Calculated properties

| Compound | Case | Theory | Remark | Result |
|---|---|---|---|---|
| supported Sb_4 cluster on bare GaN(10-10) | lowest total energy among the structures sampled, no cluster-surface reaction | rev-vdW-DF2 | the same calculation in r2SCAN+rVV10 missed its lab check | binding energy per atom against isolated adatoms (positive if bound) 0.99 eV; energy to detach one atom as an isolated adatom 1.92 eV; binding energy per atom against free atoms (positive if bound) 3.43 eV; energy to split into adsorbed clusters of 2 and 2 atoms 0.83 eV |
| a 2-atom Cu cluster on monolayer 1T-PtSe2 | lowest form found, unreacted with the surface | rev-vdW-DF2 | the same calculation in r2SCAN+rVV10 missed its lab check | binding energy per atom against isolated adatoms (positive if bound) 0.11 eV; energy to detach one atom as an isolated adatom 0.23 eV; energy per atom relative to the bulk metal 1.66 eV; binding energy per atom against free atoms (positive if bound) 1.93 eV |
| a 5-atom Mo cluster on W(110) | lowest form found, unreacted with the surface | GGA-PBEsol | the same calculation in r2SCAN+rVV10 missed its lab check | binding energy per atom against isolated adatoms (positive if bound) 0.36 eV; energy to detach one atom as an isolated adatom 0.36 eV; energy per atom relative to the bulk metal 0.54 eV; binding energy per atom against free atoms (positive if bound) 6.58 eV; energy to split into adsorbed clusters of 3 and 2 atoms 0.85 eV |
| cluster of 3 molybdenum atoms on the (101) face of α-cristobalite SiO2 bearing 4.9 silicon-bound CH3 groups per square nanometer | lowest total energy among the structures sampled, no cluster-surface reaction | r²SCAN+rVV10 | this method missed its lab check; rests on an intact structure that is metastable against reacting with the surface | binding energy per atom against isolated adatoms (positive if bound) 1.47 eV; energy to detach one atom as an isolated adatom 1.81 eV; energy per atom relative to the bulk metal 4.28 eV; binding energy per atom against free atoms (positive if bound) 1.71 eV |